{"formula": "O vacancy in amorphous In–Ga–Zn–O with a cation ratio In:Ga:Zn of 1:3:6", "case": "model 1 (154 atoms/cell)", "xc": "DD-PBE0 + transition-state theory with r2SCAN prefactors", "remark": "a learned potential made the glass; not checked against measurements", "activation energy of the defect's diffusivity (charge +2, 100 to 400 °C) [eV]": 1.78, "log10 of the diffusivity's Arrhenius prefactor in cm²/s (charge +2, 100 to 400 °C)": -0.2}
{"formula": "hydrogen interstitial (H_i) in a-InGaZnO4 quenched at a rate of 270 K/ps", "case": "model 8 (168 atoms/cell)", "xc": "HISS + transition-state theory with r2SCAN prefactors", "remark": "a learned potential made the glass; the activation energy is too high, to judge by measurements; the highest saddle's energy is only estimated", "activation energy of the defect's diffusivity (charge +1, 100 to 400 °C) [eV]": 1.24, "log10 of the diffusivity's Arrhenius prefactor in cm²/s (charge +1, 100 to 400 °C)": -0.9}
{"formula": "O vacancy in amorphous In–Ga–Zn–O with a cation ratio In:Ga:Zn of 1:1:2", "case": "model 7 (162 atoms/cell)", "xc": "HISS + transition-state theory with r2SCAN prefactors", "remark": "a learned potential made the glass; not checked against measurements; corrected for the glass's own relaxation", "activation energy of the defect's diffusivity (charge +2, 100 to 400 °C) [eV]": 1.44, "log10 of the diffusivity's Arrhenius prefactor in cm²/s (charge +2, 100 to 400 °C)": -0.9}
{"formula": "oxygen vacancy in amorphous Ga–Zn–O (Ga:Zn = 1:2)", "case": "model 3 (156 atoms/cell)", "xc": "HSE06 (relaxed in HSE06) + transition-state theory with r2SCAN prefactors", "remark": "a learned potential made the glass; not checked against measurements; corrected for the glass's own relaxation", "activation energy of the defect's diffusivity (charge +2, 100 to 400 °C) [eV]": 1.26, "log10 of the diffusivity's Arrhenius prefactor in cm²/s (charge +2, 100 to 400 °C)": -1.2}
{"formula": "an O vacancy in amorphous In-Zn oxide (In:Zn = 5:1)", "case": "174-atom sample no. 7", "xc": "HSE06 + transition-state theory with r2SCAN prefactors", "remark": "a learned potential made the glass; not checked against measurements; the highest saddle's energy is only estimated; corrected for the glass's own relaxation", "activation energy of the defect's diffusivity (charge +2, 100 to 400 °C) [eV]": 0.93, "log10 of the diffusivity's Arrhenius prefactor in cm²/s (charge +2, 100 to 400 °C)": -1.2}
{"formula": "interstitial H in amorphous In-Ga-Zn oxide (In:Ga:Zn = 2:1:1)", "case": "171-atom sample no. 2", "xc": "HSE06 (relaxed in HSE06) + transition-state theory with r2SCAN prefactors", "remark": "a learned potential made the glass; the activation energy is too high, to judge by measurements", "activation energy of the defect's diffusivity (charge +1, 100 to 400 °C) [eV]": 1.17, "log10 of the diffusivity's Arrhenius prefactor in cm²/s (charge +1, 100 to 400 °C)": -1.7}
{"formula": "an O vacancy in amorphous In-Ga-Zn oxide (In:Ga:Zn = 3:2:1)", "case": "174-atom sample no. 1", "xc": "r2SCAN + transition-state theory", "remark": "a learned potential made the glass; not checked against measurements", "activation energy of the defect's diffusivity (charge +2, 100 to 400 °C) [eV]": 1.15, "log10 of the diffusivity's Arrhenius prefactor in cm²/s (charge +2, 100 to 400 °C)": -1.4}
{"formula": "H interstitial in amorphous In-Ga-O (In:Ga = 2:1)", "case": "model 3 (180 atoms/cell)", "xc": "r2SCAN + transition-state theory", "remark": "a learned potential made the glass; the activation energy is too high, to judge by measurements", "activation energy of the defect's diffusivity (charge +1, 100 to 400 °C) [eV]": 1.42, "log10 of the diffusivity's Arrhenius prefactor in cm²/s (charge +1, 100 to 400 °C)": -0.8}
{"formula": "oxygen vacancy in amorphous In–Zn–O (In:Zn = 1:3)", "case": "model 1 (153 atoms/cell)", "xc": "DD-PBE0 + transition-state theory with r2SCAN prefactors", "remark": "a learned potential made the glass; not checked against measurements", "activation energy of the defect's diffusivity (charge +2, 100 to 400 °C) [eV]": 0.85, "log10 of the diffusivity's Arrhenius prefactor in cm²/s (charge +2, 100 to 400 °C)": -1.7}
{"formula": "oxygen vacancy in amorphous In–Ga–O (In:Ga = 3:1)", "case": "model 7 (180 atoms/cell)", "xc": "HSE06 (relaxed in HSE06) + transition-state theory with r2SCAN prefactors", "remark": "a learned potential made the glass; not checked against measurements", "activation energy of the defect's diffusivity (charge +2, 100 to 400 °C) [eV]": 1.54, "log10 of the diffusivity's Arrhenius prefactor in cm²/s (charge +2, 100 to 400 °C)": -3.3}
{"formula": "amorphous indium gallium zinc oxide (In:Ga:Zn = 2:1:3 in atomic ratio) with interstitial hydrogen", "case": "model 6 (162 atoms/cell)", "xc": "HISS + transition-state theory with r2SCAN prefactors", "remark": "a learned potential made the glass; the activation energy is too high, to judge by measurements", "activation energy of the defect's diffusivity (charge +1, 100 to 400 °C) [eV]": 1.50, "log10 of the diffusivity's Arrhenius prefactor in cm²/s (charge +1, 100 to 400 °C)": -1.0}
{"formula": "oxygen vacancy in amorphous In–Zn–O (In:Zn = 2:1)", "case": "model 5 (168 atoms/cell)", "xc": "DD-PBE0 + transition-state theory with r2SCAN prefactors", "remark": "a learned potential made the glass; not checked against measurements; corrected for the glass's own relaxation", "activation energy of the defect's diffusivity (charge +2, 100 to 400 °C) [eV]": 1.07, "log10 of the diffusivity's Arrhenius prefactor in cm²/s (charge +2, 100 to 400 °C)": -0.3}
{"formula": "oxygen vacancy in amorphous In–Ga–O (In:Ga = 1:2)", "case": "model 7 (180 atoms/cell)", "xc": "HSE06 + transition-state theory with r2SCAN prefactors", "remark": "a learned potential made the glass; not checked against measurements", "activation energy of the defect's diffusivity (charge +2, 100 to 400 °C) [eV]": 1.96, "log10 of the diffusivity's Arrhenius prefactor in cm²/s (charge +2, 100 to 400 °C)": -1.1}
{"formula": "interstitial H in amorphous In-Ga-Zn oxide (In:Ga:Zn = 2:2:1)", "case": "168-atom sample no. 4", "xc": "HSE06 + transition-state theory with r2SCAN prefactors", "remark": "a learned potential made the glass; the activation energy is too high, to judge by measurements", "activation energy of the defect's diffusivity (charge +1, 100 to 400 °C) [eV]": 1.20, "log10 of the diffusivity's Arrhenius prefactor in cm²/s (charge +1, 100 to 400 °C)": -2.3}
{"formula": "oxygen vacancy in amorphous Ga–Zn–O (Ga:Zn = 2:1)", "case": "model 3 (168 atoms/cell)", "xc": "DD-PBE0 + transition-state theory with r2SCAN prefactors", "remark": "a learned potential made the glass; not checked against measurements", "activation energy of the defect's diffusivity (charge +2, 100 to 400 °C) [eV]": 1.89, "log10 of the diffusivity's Arrhenius prefactor in cm²/s (charge +2, 100 to 400 °C)": -0.3}
{"formula": "amorphous indium gallium zinc oxide (In:Ga:Zn = 1:1:4 in atomic ratio) with interstitial hydrogen", "case": "mean of the samples", "xc": "HISS + transition-state theory with r2SCAN prefactors", "remark": "a learned potential made the glass; the activation energy is too high, to judge by measurements", "activation energy of the defect's diffusivity (charge +1, 100 to 400 °C) [eV]": 1.35}